First-principles data

Ca3VN3 (010) on MoSe2 (0001) by r²SCAN+rVV10 → W_sep 0.643 J/m^2, minimum atom–atom distance between film and substrate 3.11 Å, interfacial dipole -2.04 eV
junction between ZnTe and Cd0.75Mg0.25S0.5625Se0.4375 (substrate: ZnTe(110)) by HSE06 + spin-orbit coupling → conduction band lineup (Cd0.75Mg0.25S0.5625Se0.4375 measured from ZnTe) -1.16 eV, valence band lineup (ZnTe measured from Cd0.75Mg0.25S0.5625Se0.4375) 1.11 eV, theoretical E_g(ZnTe) 1.99 eV, theoretical E_g(Cd0.75Mg0.25S0.5625Se0.4375) 1.94 eV
junction between ZnxMg1−xSe (x = 0.75) and Ge (substrate: AlAs(110)) by HSE06 + spin-orbit coupling → valence band lineup (Zn0.75Mg0.25Se measured from Ge) -1.73 eV, theoretical E_g(Zn0.75Mg0.25Se) 2.55 eV, theoretical E_g(Ge) 0.670 eV
WSi2N4/HfNBr bilayer by HSE06 with r²SCAN's spin-orbit shift → theoretical E_g(HfNBr) 2.97 eV, theoretical E_g(WSi2N4) 2.73 eV
LiZnP (110) on RbYS2 (10-14) by r²SCAN+rVV10 → W_sep 0.722 J/m^2, minimum atom–atom distance between film and substrate 2.36 Å, interfacial dipole 0.839 eV
monolayer ZrS3 on NbSe2 by r²SCAN+rVV10 with HSE06 band edges (remark: this method failed a lab check: a barrier's change between two contacts, against spectra) → Schottky barrier height for electrons 1.06 eV, Schottky barrier height for holes 0.968 eV
Sc3InN (111) on rhombohedral MoS2 (0001) by r²SCAN+rVV10 (remark: this method failed a lab check: work of separation) → W_sep 1.85 J/m^2
Pt (111) on Te4O9 (0001) by r²SCAN+rVV10 with HSE06 band edges (remark: this method failed a lab check: a barrier's change between two metals on one substrate) → Schottky barrier height for electrons 0.416 eV, Schottky barrier height for holes 3.20 eV
Os (10-11) on 6H SiC (10-10) by r²SCAN+rVV10 (remark: this method failed a lab check: work of separation) → W_sep 4.22 J/m^2
Ru2Si (001) on CaNb2O4 (010) by r²SCAN+rVV10 → minimum atom–atom distance between film and substrate 2.97 Å, interfacial dipole 2.49 eV
R-3m MgAl2Se4(0001) on Fm-3m CeO2(111) by r²SCAN+rVV10 → W_sep 0.449 J/m^2, minimum atom–atom distance between film and substrate 3.39 Å, interfacial dipole -0.425 eV
Fm-3m NiO(100) on I41/amd BaCu2O2(001) by r²SCAN+rVV10 → W_sep 1.11 J/m^2, minimum atom–atom distance between film and substrate 2.09 Å, interfacial dipole 1.44 eV